monoclinic Li₄InAsO₆ [No. 5], hole trapped by its own lattice distortion | r2SCAN | self-trapping energy 0.71 eV | Et − Ev 2.21 eV | lattice deformation energy 1.50 eV
rhombohedral ScWN₃(112̄0) surface [No. 161], terminated by half a layer of N over half a layer of N and N | r2SCAN | azimuthally averaged tensile surface stress 4.9 N/m
Heusler Ru₂FeSn(1 1 1) surface, terminated by half a layer of Fe over Ru | r2SCAN | workfunction 4.13 eV
corundum-type gallium oxide, thulium substituting for gallium | r2SCAN with HSE06 band edges (remark: 4f levels left out) | charge-state transition level (+/0) referenced to the VBM 0.77 eV | charge-state transition level (+/0) under the CBM 3.85 eV
orthorhombic Sr₃Ag₄Sb₄(0 0 1) surface [No. 71], terminated by Sr over 2 Ag and, on the other side, terminated by SrSb₂ over Sr | r2SCAN+rVV10 | average surface energy 0.94 J/m² | tensile surface stress averaged over both faces and all in-plane directions 0.7 N/m
Ti2NiIr [Fm-3m], (111) surface, ending in half a plane of Ni over Ti | r2SCAN | azimuthally averaged tensile surface stress 2.8 N/m
monoclinic Ba₈IrPtAu₂(0 1 0) surface [No. 10], terminated by Ba₂Au over Ba₂Ir and, on the other side, terminated by Ba₂Pt over Ba₂Au | r2SCAN | average surface energy 0.49 J/m² | tensile surface stress averaged over both faces and all in-plane directions 0.2 N/m
Sb2SeS2 [Pnma] | r2SCAN+rVV10 | E_form -0.22 eV/atom
hexagonal YPd₂Al(101̄0) surface [No. 194], terminated by half a layer of Al over YPd₂ | r2SCAN | workfunction 3.76 eV
trigonal CaCO₃(101̄0) surface [No. 150], terminated by O over CaCO, from the bulk band edges | HSE06 | VBM depth below vacuum 8.27 eV
tetragonal Co₅GaAl₂B₂ [No. 127], neutral gallium monovacancy (V_Ga), under gallium-rich conditions | r2SCAN | formation energy E_f 2.05 eV
orthorhombic CsErCdTe₃ [No. 63], indium substituting for cadmium (In_Cd) | DD-RSH-CAM (remark: 4f levels left out) | charge-state transition level (+/-) referenced to the VBM 1.99 eV | charge-state transition level (+/-) under the CBM 0.56 eV
RbNa2TmF6 [R3], Ho on Na's site, site 3a at 0 0 0.22 | r2SCAN with HSE06 band edges (remark: further charges may be stable) | N_unpaired (excluding 4f, q = +2) 0.00 | N_unpaired (excluding 4f, q = 0) 0.00 | N_unpaired (excluding 4f, q = -1) 1
monoclinic GaRuO₄(0 0 1) surface [No. 14], terminated by 2 O over GaRu | r2SCAN | filled surface-state level above Ev 0.15 eV | azimuthally averaged tensile surface stress 1.4 N/m
V3B2 [P4/mbm], dilute Mg solute on V's site | r2SCAN | dissolution enthalpy under solute-saturated conditions 2.19 eV | change in volume on solute incorporation 3.2 Å³ per solute atom
orthorhombic KCuS [No. 62], excess electron self-trapped as a small polaron | r2SCAN+rVV10 (remark: no self-trapped carrier was found) | self-trapping energy 0.00 eV
CaMg3GeN4 [Cm], Li on Ca's site, in equilibrium with the phases into which the crystal would decompose | r2SCAN with HSE06 band edges (remark: further charges may be stable) | energy of defect formation with the Fermi level at the gap centre 1.69 eV
monoclinic SiO₂(0 0 1) surface [No. 14], terminated by O over SiO, from the bulk band edges | HSE06 | VBM depth below vacuum 8.52 eV [lab value: SiO2 (amorphous): ionisation energy 9.4 eV]
orthorhombic InTaO₄(0 1 0) surface [No. 30], terminated by O over O, from the bulk band edges | HSE06 | electron affinity χ 4.86 eV
orthorhombic ordered Mg₀.₅Zn₀.₅Se [No. 31], zinc-on-magnesium antisite (Zn_Mg), at the chemical potential limit most favorable to the defect | r2SCAN+rVV10 with HSE06 band edges | defect formation energy at the valence band maximum (q = 0) -0.02 eV
orthorhombic Zr₂Se(1 1 0) surface [No. 58], terminated by Se over Zr, Zr₂Se (out of Zr₂Se₂) and Zr | r2SCAN | workfunction 3.70 eV
clinobarylite (BaBe₂Si₂O₇), aluminum substituting for beryllium (Al_Be) | HSE06 | charge-state transition level (+/-) referenced to the VBM 6.23 eV | charge-state transition level (+/-) under the CBM 1.40 eV | charge-state transition level (-/3-) referenced to the VBM 7.42 eV | charge-state transition level (-/3-) under the CBM 0.21 eV
bytízite (Cu₃SbSe₃), native antimony interstitial (Sbᵢ) | r2SCAN with HSE06 band edges (remark: further charges may be stable) | no. of unpaired electrons for defect charge +3 0.00 | no. of unpaired electrons for defect charge +1 0.00 | no. of unpaired electrons for defect charge 0 1 | no. of unpaired electrons for defect charge -1 0.00
tetragonal PrOs₄B₄(1 0 0) surface [No. 86], terminated by B over B and Os | r2SCAN | Δz of surface B (positive away from the slab center) -0.34 Å
monoclinic ordered AgGaSe₀.₅S₁.₅ [No. 5], silver monovacancy (V_Ag) | HSE06 | charge-state transition level (0/-) referenced to the VBM 0.08 eV | charge-state transition level (0/-) under the CBM 1.95 eV
tetragonal CuCd₂GaSe₄(1 0 1) surface [No. 121], terminated by half a layer of Cu over Se | r2SCAN+rVV10 | calculated surface bandgap Eg 0.56 eV
monoclinic BaV(PO₄)₂(1 0 0) surface [No. 12], terminated by O over O | r2SCAN+U | on-site magnetic moment μ of the outermost V atoms 0.80 μ_B
monoclinic Ag₃SnSe₂S₂(2 0 1̄) surface [No. 5], terminated by S over Ag | r2SCAN+rVV10 | workfunction 6.15 eV
Sr2Al6O11 [Pnnm], O vacancy, site 8h at 0.15 0.95 0.16 | HSE06 (remark: further charges may be stable) | charge-state transition level (2+/+) referenced to the VBM 3.24 eV | charge-state transition level (2+/+) under the CBM 2.70 eV | charge-state transition level (+/0) referenced to the VBM 3.59 eV | charge-state transition level (+/0) under the CBM 2.35 eV
tetragonal UNBr [No. 129], neutral bromine monovacancy (V_Br), under bromine-rich conditions | r2SCAN+rVV10 | formation energy E_f 3.45 eV
tetragonal Ag₃BiO₃ [No. 80], cobalt substituting for bismuth (Co_Bi), Wyckoff site 8b, x = 0.1, y = 0.78, z = 0.63 | r2SCAN with HSE06 band edges (remark: further charges may be stable) | charge-state transition level (+/0) referenced to the VBM 0.34 eV | charge-state transition level (+/0) under the CBM 2.27 eV | charge-state transition level (0/-) referenced to the VBM 1.38 eV | charge-state transition level (0/-) under the CBM 1.23 eV | charge-state transition level (-/3-) referenced to the VBM 2.48 eV | charge-state transition level (-/3-) under the CBM 0.14 eV
tetragonal CuIr₂O₆(1 0 0) surface [No. 136], terminated by 2 O (out of 3 O) over O (out of 3 O) and CuIr₂ | r2SCAN | workfunction 6.76 eV